Calculated properties

## a single Co adatom on Cu(111) with In in a quarter of its top layer
DFT (PBEsol) results
remark: not checked against measurements; the added element's arrangement is assumed
hopping barrier along the easiest diffusion direction: 0.576 eV
activation energy for adatom exchange with a surface atom: 0.856 eV